Computed values

With PBEsol on HSE06 geometries, we obtain for Mn on Si's site in 3C-SiC (F-43m) (3C polytype, charge -1, spin 2, about Cs symmetry, nucleus: Si with 4 C at 1.86 to 1.90 Å, 3.07 Å from the atom with the most spin, mean of 4 alike, the higher in isotropic coupling's size of 2 such) (remark: the isotropic part lacks core polarization) a ²⁹Si isotropic hyperfine coupling constant of -7.34 MHz and an axial component b of the ²⁹Si hyperfine tensor (A∥ = a + 2b) of -0.52 MHz.
With r2SCAN on HSE06 geometries, we obtain for the Si_N-Ti_Si complex in β-silicon nitride (charge +3, spin 1, on the N site with 3 Si at a mean 1.74 Å, about Cs symmetry, nucleus: Si with 4 N at 1.72 to 1.80 Å, 3.67 Å from the atom with the most spin, mean of 2 alike) (remark: the isotropic part lacks core polarization) a ²⁹Si isotropic hyperfine coupling constant of -3.30 MHz and an axial component b of the ²⁹Si hyperfine tensor (A∥ = a + 2b) of -0.44 MHz.
With HSE06, we obtain for the Sn_Si-Cu_i complex in diamond cubic silicon (charge 0, spin 1/2, about C2v symmetry, nucleus: Si with 4 Si at 2.36 to 2.39 Å and 1 Cu at 2.44 Å, 2.44 Å from the atom with the most spin, mean of 2 alike) (remark: probably depends on the cell's size; the isotropic part lacks core polarization) a ²⁹Si isotropic hyperfine coupling constant of -24.2 MHz and an axial component b of the ²⁹Si hyperfine tensor (A∥ = a + 2b) of 0.39 MHz.
Calculations on the C_O-K_i complex in alpha-quartz silicon dioxide (charge +1, spin 1, about C1 symmetry, nucleus: Si with 3 O at 1.59 to 1.63 Å and 1 C at 1.82 Å, 1.82 Å from the atom with the most spin) with PBEsol on HSE06 geometries (remark: the isotropic part lacks core polarization) yield a ²⁹Si isotropic hyperfine coupling constant of 26.4 MHz and an axial component b of the ²⁹Si hyperfine tensor (A∥ = a + 2b) of 1.37 MHz.
With r2SCAN on HSE06 geometries, we obtain for a vacancy of Zr in ZrSiO4 (I41/amd) (charge -1, spin 1/2, about C1 symmetry, nucleus: Si with 4 O at 1.61 to 1.70 Å, 1.7 Å from the atom with the most spin) (remark: this charge is never the stable one; the state is in doubt; the isotropic part lacks core polarization) a ²⁹Si isotropic hyperfine coupling constant of 33.5 MHz and an axial component b of the ²⁹Si hyperfine tensor (A∥ = a + 2b) of -0.87 MHz.
Calculations on the Si_Hf-Ta_Hf complex in baddeleyite-type hafnia (charge 0, spin 1/2, about C1 symmetry, nucleus: Si with 3 O at 1.67 to 1.70 Å, part of the defect and with the most spin) with r2SCAN on HSE06 geometries (remark: the isotropic part lacks core polarization) yield a ²⁹Si isotropic hyperfine coupling constant of -1697 MHz and an axial component b of the ²⁹Si hyperfine tensor (A∥ = a + 2b) of -58.9 MHz.
Calculations on the N_O-Si_Hf complex in hafnon (hafnium orthosilicate) (charge -2, spin 1/2, about C1 symmetry, nucleus: Si with 1 N at 1.68 Å and 2 O at 1.77 to 1.79 Å, part of the defect and with the most spin) with r2SCAN on HSE06 geometries (remark: the isotropic part lacks core polarization) yield a ²⁹Si isotropic hyperfine coupling constant of -2089 MHz and an axial component b of the ²⁹Si hyperfine tensor (A∥ = a + 2b) of -58.9 MHz.
With DD-PBE0 on HSE06 geometries, we obtain for Mn_Si in sinoite (disilicon dinitride oxide) (charge +1, spin 1, about C1 symmetry, nucleus: Si with 1 O at 1.61 Å and 3 N at 1.71 to 1.76 Å, 3.0 Å from the atom with the most spin, mean of 2 alike) (remark: the isotropic part lacks core polarization) a ²⁹Si isotropic hyperfine coupling constant of -7.05 MHz and an axial component b of the ²⁹Si hyperfine tensor (A∥ = a + 2b) of -1.03 MHz.